DFT results

At the strained cells' stresses (r²SCAN+rVV10) level, CuGa3As2Se2 (space group P-4m2) shows a longitudinal modulus, as AMSET was given it of 125 GPa. At the r2SCAN meta-GGA level, Ba2 Pd3 Sb4 (space group I4/mmm) shows a volume of 27.0 Å³ per atom. According to Boltzmann equation in r²SCAN, Al2 Bi1 P1 (space group I-42d) (temperature: 300) has a mean lattice thermal conductivity at 300 K by the Boltzmann equation in r2SCAN of 22.52 W/(m K), a lattice thermal conductivity in its worst direction at 300 K by the Boltzmann equation in r2SCAN of 20.30 W/(m K), a ratio of the best direction's lattice thermal conductivity to the worst's at 300 K by the Boltzmann equation in r2SCAN of 1.16, a mean width of the phonons, as a share of their frequency, at 300 K by the Boltzmann equation in r2SCAN of 0.54 % and a share of the lattice thermal conductivity that is tunnelling between modes at 300 K by the Boltzmann equation in r2SCAN of 0.43 %. According to r2SCAN meta-GGA, In2AlP3 (space group Imm2) has a bulk modulus of 75 GPa. According to r²SCAN's bands fitted to HSE06's (with spin-orbit coupling), Sc2TeSe2 (space group Immm) has a band gap of the bands used, in HSE06 with spin-orbit coupling of 1.27 eV. According to r2SCAN meta-GGA, Gd3 In1 O6 (space group R-3) has a density of 7.53 g/cm³, an energy above competing phases of 8 meV/atom and a cohesive energy of 6.39 eV/atom. At the Boltzmann equation in r²SCAN level, In2TiO5 (space group Pnma) shows a share of the lattice thermal conductivity that is tunnelling between modes at 300 K by the Boltzmann equation in r2SCAN of 15.29 %, a ratio of the lattice thermal conductivity in r2SCAN at 300 K in the best direction to that in the worst of 1.31, a lattice thermal conductivity in r2SCAN at 300 K in the worst direction of 4.49 W/(m K), a mean width of the phonons, as a share of their frequency, in r2SCAN at 300 K of 3.5 % and a mean lattice thermal conductivity at 300 K by the Boltzmann equation in r2SCAN of 5.23 W/(m K). According to r2SCAN meta-GGA, Ca4 Ge4 O20 Ti3 Zr1 (space group P-1) has a lattice thermal conductivity in r2SCAN at 300 K in the best direction of 3.16 W/(m K). At the r2SCAN meta-GGA level, Au3 Ba3 Pd2 (space group Cmcm) shows a mean ε2 of the transitions between bands from 800 to 2500 nm of 22.0, a mean absorption of a small sphere in water from 700 to 1350 nm of 9.3 μm² per μm³ and a mean absorption of a small sphere in water from 400 to 700 nm of 22.6 μm² per μm³. According to r2SCAN meta-GGA, BaSr3Sn4O12 (space group Pm) has a shear modulus of 81 GPa and a Young's modulus of 208 GPa. At the strained cells' levels (r²SCAN, without spin-orbit coupling) level, La1 S6 Y3 (space group P2_1/m) shows an electrons' deformation potential of 3.5 eV. At the HSE06 hybrid DFT level, O8 Sn3 Sr2 (space group P6_3mc) shows a theoretical band gap of 3.65 eV. According to r2SCAN meta-GGA, Cr1 Si1 V6 (space group Pm-3) has a volume of 12.9 Å³ per atom. At the r²SCAN+rVV10 level, Cd1 Ge1 In2 Sb4 (space group I-42m) shows a bulk modulus of 47 GPa. According to r2SCAN meta-GGA, a (10-3)-oriented K4 Li1 Nb5 O15 surface (space group Pm) (remark: may be polar) has a surface energy of 0.89 J/m². At the isotropic Eliashberg theory in r²SCAN level, Ho3N2 (space group P-3m1) shows a superconducting temperature by isotropic Eliashberg theory in r2SCAN, with any correction for spin-orbit coupling of 0.0 K. At the HSE06 hybrid DFT level, Gd2 O5 Zr1 (space group C2/c) shows a theoretical least direct gap of 4.72 eV and a theoretical band gap with spin-orbit coupling of 4.71 eV. At the r²SCAN+rVV10 level, Sb2 Se5 Sn2 (space group P-3m1) shows a shear modulus of 24 GPa and a Young's modulus of 61 GPa. According to Boltzmann equation in r²SCAN+rVV10, wurtzite-stannite copper cadmium tin sulphide has a share of the lattice thermal conductivity that is tunnelling between modes at 300 K by the Boltzmann equation in r2SCAN of 2.32 %, a ratio of the lattice thermal conductivity in r2SCAN with dispersion forces at 300 K in the best direction to that in the worst of 1.3, a lattice thermal conductivity in r2SCAN with dispersion forces at 300 K in the worst direction of 4.75 W/(m K), a mean width of the phonons, as a share of their frequency, in r2SCAN with dispersion forces at 300 K of 1.7 % and a mean lattice thermal conductivity at 300 K by the Boltzmann equation in r2SCAN of 5.55 W/(m K). According to r2SCAN meta-GGA, Li3 Nb4 O12 Zn1 (space group P1) has a volume of 10.8 Å³ per atom. According to r2SCAN meta-GGA, Al1 Ba1 F1 O4 Sr2 (space group I4/mcm) has a lattice thermal conductivity along c at 300 K by the Boltzmann equation in r2SCAN of 3.51 W/(m K). According to HSE06 hybrid DFT, SbTeI (antimony telluride iodide) (space group C2/m) has a theoretical least direct gap of 1.62 eV. At the r2SCAN meta-GGA level, O1 Sc3 Zn1 (space group Pm-3m) shows a formation energy of -1.51 eV per atom. At the derived from Berry phases for the Born charges (r²SCAN+U) level, O4 Sn1 V1 (space group I4_1md) shows a largest principal Born charge of V of 7.61 e.